compound & space group & theory & result \\
\hline
Mg2Zn3O5 & R3m & PBEsol & C33 218.9 GPa; C44 36.88 GPa; Poisson's ratio (Hill) 0.357; polycrystalline longitudinal sound velocity 6.468 km s⁻¹; S-wave velocity of the polycrystalline material 3.052 km s⁻¹; Debye temperature from elastic wave velocities 448.7 K \\
Ti3 Zn1 & #194 & PBEsol & C33 210.4 GPa; C44 53.23 GPa; Poisson's ratio (Hill) 0.317; polycrystalline longitudinal sound velocity 5.803 km s⁻¹; S-wave velocity of the polycrystalline material 3.005 km s⁻¹; Debye temperature from elastic wave velocities 400.4 K \\
Ca1 O6 Se1 Si1 & #149 & HISS+SOC & C33 183.2 GPa; C44 58.94 GPa; Poisson's ratio (Hill) 0.260; polycrystalline longitudinal sound velocity 7.978 km s⁻¹; S-wave velocity of the polycrystalline material 4.543 km s⁻¹; Debye temperature from elastic wave velocities 680.8 K \\
In2 Se5 & #87 & PBEsol & C33 78.61 GPa; C44 10.53 GPa; Poisson's ratio (Hill) 0.216; polycrystalline longitudinal sound velocity 2.855 km s⁻¹; S-wave velocity of the polycrystalline material 1.718 km s⁻¹; Debye temperature from elastic wave velocities 189.6 K \\
Zr2As & P-62m & HSE06 & C33 222.4 GPa; C44 86.89 GPa; Poisson's ratio (Hill) 0.275; polycrystalline longitudinal sound velocity 5.746 km s⁻¹; S-wave velocity of the polycrystalline material 3.201 km s⁻¹; Debye temperature from elastic wave velocities 393.4 K \\
Cl4 Cs3 Tl1 & #139 & PBEsol & C33 36.98 GPa; C44 3.77 GPa; maximum phonon frequency at Γ (simulation cell) 127.0 1/cm; Poisson's ratio (Hill) 0.316; polycrystalline longitudinal sound velocity 2.521 km s⁻¹; S-wave velocity of the polycrystalline material 1.307 km s⁻¹ \\
Al3 Pt1 Y2 & #166 & PBEsol & C33 196.4 GPa; C44 58.99 GPa; isotropically averaged Drude plasma energy 4.086 eV; Drude ħω_p (ab-plane component) 3.911 eV; Drude ħω_p (c-axis component) 4.415 eV; directionally averaged resistivity–mean free path product 15.02 10⁻¹⁶ Ω m² \\
I1 Mg1 N1 Sr1 & #164 & PBEsol & C33 108.1 GPa; C44 22.22 GPa; Poisson's ratio (Hill) 0.286; polycrystalline longitudinal sound velocity 4.378 km s⁻¹; S-wave velocity of the polycrystalline material 2.395 km s⁻¹; Debye temperature from elastic wave velocities 286.3 K \\